Calculated properties

chd adsorbed on Ir(111) precovered with 1.9 (EtCp) per nm², 1.61 nm² cell, chd: 1,3-cyclohexadiene by optB88-vdW//rev-vdW-DF2 (remark: the same calculation in rev-vdW-DF2 missed its lab check on clean surfaces; the clean surface's cell may differ in width) -> E_ads − E_ads(clean surface), positive if weaker 0.33 eV
amorphous In-Ga oxide (In:Ga = 3:1), O atom (bonded to 4 In; 3.97 Å from the defect) at interstitial H (charge -1; as H on metal; nearest metals In at 1.8 Å, In at 2.1 Å, In at 2.3 Å, In at 2.8 Å and In at 3.5 Å) by LAK on r²SCAN geometries (remark: such values missed their lab check; a learned potential made the glass; usually not the lowest form at this charge) -> nuclear quadrupole coupling constant C_Q of ¹⁷O -1.41 MHz
β-Ga2O3, pair made of substitutional Mg on the Ga site and substitutional Sn on the Ga site, charge +1, spin 1/2, on the Ga site with 6 O at a mean 2.00 Å and the Ga site with 6 O at a mean 2.00 Å, about C1 symmetry, nucleus: Ga with 4 O at 1.81 to 1.92 Å, 1.92 Å from the atom with the most spin by HSE06 hybrid DFT (remark: the isotropic part lacks core polarization) -> ⁶⁹Ga A-tensor eigenvalue of least magnitude -71.0 MHz, ⁶⁹Ga principal hyperfine coupling constant (second largest in magnitude) -75.7 MHz, largest-magnitude principal value of the ⁶⁹Ga hyperfine tensor -78.7 MHz
second transition state in the aqueous cleavage of the Si-O bond of Si(OH)3-OSi(NH2)3 (a cluster model of silicon oxynitride) by OH⁻, 3 further explicit waters, etchant at 1 mol/L, associative path; at this point: Si-O breaks by B3LYP-D4/C-PCM -> distance between the central Si and the leaving O 2.253 angstrom, modulus of the imaginary frequency ω_i 178 cm^-1
FeAl (space group Pm-3m), in tension along [100], other stresses relaxed by r2SCAN meta-GGA (remark: a lower, probably false magnetic state was set aside; run without spin, though a magnetic state lies lower at the highest stress) -> ε_trans along [010] at ε_axial = +1% -0.3 %, ε_trans along [010] at ε_axial = +2.5% -0.8 %, ε_trans along [010] at ε_axial = +5% -1.6 %
amorphous In-Ga-Zn oxide (In:Ga:Zn = 1:2:1), Ga atom (bonded to 5 O; to 4 O without the defect; 3.07 Å from the defect) at an O vacancy holding one H (charge +1; as H on metal; the missing O was bonded to 1 In and 2 Ga; nearest metals Ga at 1.8 Å, In at 2.3 Å, Zn at 2.8 Å, Zn at 2.8 Å and Zn at 3.1 Å) by r2SCAN meta-GGA (remark: not checked against measurements; a learned potential made the glass; without the cell's charged background, about 0.2 eV higher per unit of positive charge; with the core hole its sign may differ) -> initial-state Ga 1s binding energy relative to the average for gallium in the defect-free film 0.14 eV, initial-state gallium 1s core-electron binding energy minus that of the same atom without the defect 0.45 eV
a-InGaO (In:Ga = 1:1), Ga atom (with a share of the trapped electrons; neighbours O at 1.93, 1.96 and 2.00 Å; nearest metal In at 2.80 Å; 1.57 Å from the defect) at an O vacancy (charge 0; the missing O was bonded to 3 In and 1 Ga; nearest metals Ga at 1.6 Å, In at 2.1 Å, In at 2.6 Å, In at 2.6 Å and Ga at 3.6 Å) by r2SCAN meta-GGA (remark: such values missed their lab check; a learned potential made the glass; the sign means little, as η is near 1) -> ⁷¹Ga quadrupolar coupling constant C_Q -15.4 MHz, asymmetry parameter of the nuclear quadrupole interaction 0.97
Ge-I, pair made of Ga on a lattice site and Ga on a lattice site, net spin 1 μB at charge -1 and 0 μB at charge -2 by HSE06 hybrid DFT (remark: the pair isn't bound at some charges; from an extrapolated curve; such values missed their lab check) -> ΔE_rel at q = -1, initial geometry q = -2 0.12 eV, Huang–Rhys S of the final charge state -1 after a vertical transition at the geometry of charge state -2 8.0
amorphous In-Ga-Zn oxide (In:Ga:Zn = 3:2:1), O atom (bonded to 1 In, 1 Ga and 1 Zn at 1.83 to 2.13 Å), defect-free, quenched sample 3 by LAK on r²SCAN geometries (remark: such values missed their lab check; a learned potential made the glass) -> nuclear quadrupole coupling constant C_Q of ¹⁷O 4.77 MHz
Si(100)-2×1 with the dangling bond of every dimer atom saturated by one H, etch step (*Si)2(*SiH)Si• + CCl4(g) → (*Si)2(*SiH)SiCl + CCl3(g) (the dangling bond taking Cl from CCl4), 1.18 nm² cell by r²SCAN+rVV10 -> length of the new silicon–chlorine bond in the reaction product 2.08 angstrom
TaB2 (space group P6/mmm), F diffusing interstitially, in the fastest direction, within the (001) plane, under 1 bar each of HF and H2, as if the solution stayed dilute and no compound formed by r²SCAN+rVV10 + harmonic transition-state theory on rescaled r²SCAN geometries and vibrations (remark: not checked against measurements; the real crystal is probably full of vacancies, unlike this ideal one) -> log10 P (permeability in atoms/m/s, T = 100 °C) -68.2, log10 P (permeability in atoms/m/s, T = 400 °C) -30.1, log10 P (permeability in atoms/m/s, T = 800 °C) -12.4
hydroxylated α-cristobalite SiO2(101) (single silanols, 4.9 OH/nm²), reaction O-H* + SiMe(NMe2)3 → O-SiMe(NMe2)2* + HNMe2 (first ligand exchange), 1.63 nm² cell by HSE06-D3(BJ)//r²SCAN+rVV10 (remark: r2SCAN+rVV10 missed its lab check on barriers) -> transition-state energy above the adsorbed reactants 0.71 eV, TS energy relative to isolated reactants -0.35 eV, backward activation energy from the adsorbed product complex 1.16 eV, overall kinetic barrier (largest E_later − E_earlier over all pairs of states, counting desorption) 0.71 eV